First-principles data

gas-phase dissociation Te(NMe2)(OH) → Te(OH) + NMe2 by PBE0-D3(BJ)//ωB97X-D3(BJ) (remark: not checked against measurements) → BDE(0 K) 1.90 eV
the gas-phase dissociation VCl3I → VCl3 + I by ωB97M-V//ωB97X-D3(BJ) (remark: not checked against measurements; unsure, as CCSD(T) disagrees) → BDE(0 K) 1.35 eV
gas-phase dissociation Fe(chd)(CO)2 → Fe(chd)(CO) + CO, chd: 1,3-cyclohexadiene by B2GP-PLYP-D3(BJ)//ωB97X-D3(BJ) (remark: not checked against measurements; a ground state's spin is unsure) → BDE(0 K) 2.26 eV
gas-phase PtOF2 fragmenting into PtOF and atomic fluorine by PBE0-D3(BJ)//ωB97X-D3(BJ) (remark: not checked against measurements; a ground state's spin is unsure) → BDE(0 K) 2.60 eV
gas-phase C2H5F fragmenting into CH3CHF and atomic hydrogen, parent molecule: fluoroethane by ωB97M-V//ωB97X-D3(BJ) (remark: not checked against measurements) → BDE(0 K) 4.18 eV
the gas-phase dissociation InH(NMe2) → InH + NMe2 by B2GP-PLYP-D3(BJ)//ωB97X-D3(BJ) (remark: not checked against measurements) → BDE(0 K) 1.12 eV
reaction Te(NH2)2(g) → Te(NH2)(g) + NH2(g) by B2GP-PLYP-D3(BJ)//ωB97X-D3(BJ) (remark: not checked against measurements) → BDE(0 K) 2.25 eV
gas-phase dissociation Me2CO → CH3C(O)CH2 + H, parent molecule: acetone by ωB97M-V//ωB97X-D3(BJ) (remark: not checked against measurements) → BDE(0 K) 4.08 eV
gas-phase SrI2 fragmenting into SrI and atomic iodine by r²SCAN-D4//ωB97X-D3(BJ) (remark: not checked against measurements) → BDE(0 K) 3.70 eV
gas-phase CHFClI fragmenting into CFClI and atomic hydrogen by ωB97M-V//ωB97X-D3(BJ) (remark: not checked against measurements) → BDE(0 K) 4.06 eV
gas-phase dissociation TiCpF3 → TiCpF2 + F by B2GP-PLYP-D3(BJ)//ωB97X-D3(BJ) (remark: not checked against measurements) → BDE(0 K) 5.38 eV
the gas-phase dissociation SiH4 → SiH3 + H by r²SCAN-D4//ωB97X-D3(BJ) (remark: not checked against measurements) → BDE(0 K) 3.71 eV
gas-phase GaClI fragmenting into GaCl and atomic iodine by ωB97M-V//ωB97X-D3(BJ) (remark: not checked against measurements) → BDE(0 K) 0.76 eV
gas-phase dissociation TaF4(OtBu) → TaF3(OtBu) + F by PBE0-D3(BJ)//ωB97X-D3(BJ) (remark: not checked against measurements) → BDE(0 K) 5.95 eV
the gas-phase dissociation nBu → 1-C4H8 + H, parent molecule: butyl radical by CCSD(T)//ωB97X-D3(BJ) (remark: not checked against measurements) → BDE(0 K) 1.39 eV
gas-phase AlCl3 fragmenting into AlCl2 and atomic chlorine by CCSD(T)//ωB97X-D3(BJ) (remark: not checked against measurements) → BDE(0 K) 4.97 eV
gas-phase dissociation ZnEtBr → ZnBr + C2H5 by PBE0-D3(BJ)//ωB97X-D3(BJ) (remark: not checked against measurements) → BDE(0 K) 2.76 eV
gas-phase YF2 fragmenting into YF and atomic fluorine by ωB97M-V//ωB97X-D3(BJ) (remark: not checked against measurements) → BDE(0 K) 6.20 eV
gas-phase HfOCl fragmenting into HfO and atomic chlorine by r²SCAN-D4//ωB97X-D3(BJ) (remark: not checked against measurements) → BDE(0 K) 4.77 eV
the gas-phase dissociation SnMe3(SiCl3) → SnMe2(SiCl3) + CH3 by ωB97M-V//ωB97X-D3(BJ) (remark: not checked against measurements) → BDE(0 K) 2.93 eV
gas-phase dissociation InMe2(CF3) → InMe(CF3) + CH3 by PBE0-D3(BJ)//ωB97X-D3(BJ) (remark: not checked against measurements) → BDE(0 K) 2.61 eV
gas-phase TaF5(NH3) fragmenting into TaF4(NH3) and atomic fluorine by B2GP-PLYP-D3(BJ)//ωB97X-D3(BJ) (remark: not checked against measurements) → BDE(0 K) 6.37 eV
gas-phase SF6 fragmenting into SF5 and atomic fluorine by B2GP-PLYP-D3(BJ)//ωB97X-D3(BJ) (remark: not checked against measurements) → BDE(0 K) 4.24 eV
gas-phase dissociation BMe2(AsH3) → BMe2 + AsH3 by r²SCAN-D4//ωB97X-D3(BJ) (remark: not checked against measurements; the neutral has a lower form) → BDE(0 K) 0.55 eV